{"formula": "rhombohedral BiInTe2", "sg": "R-3m", "xc": "r2SCAN+rVV10", "bulk modulus B0 [GPa]": 37}
{"formula": "hexagonal Ti2WReN4", "sg": "P-6m2", "xc": "r2SCAN meta-GGA", "bulk modulus B0 [GPa]": 340}
{"formula": "rhombohedral TiNb2MoC4", "sg": "R-3m", "xc": "r2SCAN meta-GGA", "bulk modulus B0 [GPa]": 307}
{"formula": "trigonal LiRu4RhPd2", "sg": "P-3m1", "xc": "r2SCAN meta-GGA", "bulk modulus B0 [GPa]": 201}
{"formula": "triclinic Li2Cd3GeTe3Se2S", "sg": "P1", "xc": "r2SCAN+rVV10", "bulk modulus B0 [GPa]": 34}
{"formula": "LuCu", "sg": "Pm-3m", "xc": "DFT (PBEsol)", "bulk modulus B0 [GPa]": 89}
{"formula": "monoclinic Ba2LaLuGa2O8", "sg": "P21", "xc": "r2SCAN meta-GGA", "bulk modulus B0 [GPa]": 103}
{"formula": "monoclinic SbSF", "sg": "P21/c", "xc": "r2SCAN+rVV10", "bulk modulus B0 [GPa]": 17}
{"formula": "SrErS2", "sg": "R-3m", "xc": "r2SCAN meta-GGA", "bulk modulus B0 [GPa]": 77}
{"formula": "monoclinic AgGaSi2As4", "sg": "Pc", "xc": "r2SCAN meta-GGA", "bulk modulus B0 [GPa]": 74}
{"formula": "ZnAl4", "sg": "R-3m", "xc": "r2SCAN meta-GGA", "bulk modulus B0 [GPa]": 92}
{"formula": "rhombohedral TlPbZrNbO6", "sg": "R3m", "xc": "r2SCAN meta-GGA", "bulk modulus B0 [GPa]": 126}
{"formula": "Cs2CuTaSe4", "sg": "Fddd", "xc": "r2SCAN meta-GGA", "bulk modulus B0 [GPa]": 17}
{"formula": "orthorhombic potassium cuprate(III) (KCuO2)", "sg": "Cmcm", "xc": "r2SCAN+U", "bulk modulus B0 [GPa]": 41}
{"formula": "monoclinic mercury(II) metavanadate (HgV2O6)", "sg": "C2/m", "xc": "r2SCAN+D4", "bulk modulus B0 [GPa]": 70}
{"formula": "MnSi3P5", "sg": "P1", "xc": "r2SCAN meta-GGA", "bulk modulus B0 [GPa]": 122}
{"formula": "trigonal Ga2Ge2SeS", "sg": "P3m1", "xc": "r2SCAN+D4", "bulk modulus B0 [GPa]": 39}
{"formula": "KNaS", "sg": "Pnma", "xc": "r2SCAN meta-GGA", "bulk modulus B0 [GPa]": 27}
{"formula": "Al4SnSb2Se", "sg": "I-42m", "xc": "r2SCAN meta-GGA", "bulk modulus B0 [GPa]": 54}
{"formula": "orthorhombic nitrosonium tetrafluoroborate ((NO)(BF4))", "sg": "Pnma", "xc": "r2SCAN+rVV10", "bulk modulus B0 [GPa]": 23}
{"formula": "T2-MgAl2C2", "xc": "r2SCAN meta-GGA", "bulk modulus B0 [GPa]": 143}
{"formula": "monoclinic GeSi", "sg": "P21", "xc": "r2SCAN meta-GGA", "bulk modulus B0 [GPa]": 84}
{"formula": "TiRuSi", "sg": "P-62m", "xc": "DFT (PBEsol)", "bulk modulus B0 [GPa]": 216}
{"formula": "triclinic HZO (HfZrO4)", "sg": "P-1", "xc": "r2SCAN meta-GGA", "bulk modulus B0 [GPa]": 198}
{"formula": "rhombohedral Bi2PtTe4", "sg": "R-3m", "xc": "r2SCAN+D4", "bulk modulus B0 [GPa]": 37}
{"formula": "orthorhombic SrFeCuAs2", "sg": "Cccm", "xc": "r2SCAN meta-GGA", "bulk modulus B0 [GPa]": 63}
{"formula": "monoclinic IrSiS", "sg": "P21/c", "xc": "r2SCAN+rVV10", "bulk modulus B0 [GPa]": 187}
{"formula": "rhombohedral Ti3B2N2", "sg": "R-3m", "xc": "r2SCAN meta-GGA", "bulk modulus B0 [GPa]": 279}
{"formula": "Cd2Si2AsP3", "sg": "C2", "xc": "r2SCAN meta-GGA", "bulk modulus B0 [GPa]": 79}
{"formula": "orthorhombic Ba5Pd4Cu4", "sg": "Immm", "xc": "r2SCAN+rVV10", "bulk modulus B0 [GPa]": 44}
{"formula": "orthorhombic Li2TiS3", "sg": "Fddd", "xc": "r2SCAN meta-GGA", "bulk modulus B0 [GPa]": 56}
{"formula": "alpha-NaFeO2", "sg": "R-3m", "xc": "r2SCAN+U", "bulk modulus B0 [GPa]": 128}